DFT results

compound, symmetry, functional, remark, density of states within about 0.2 eV of the Fermi level [states/eV per atom]
LiBaZnF6, P312, HSE06, "doubtful: a missing or small moment may come from starting with too little spin, or none", 0.882